rVV10 gives BiSbSSe2 (No. 8) a calculated bandgap energy of 0.21 eV.
hybrid DFT (HSE06) gives MgBiO3 (No. 148) (biaxially strained by -1% in the (10-10) plane) a calculated bandgap energy of 2.09 eV.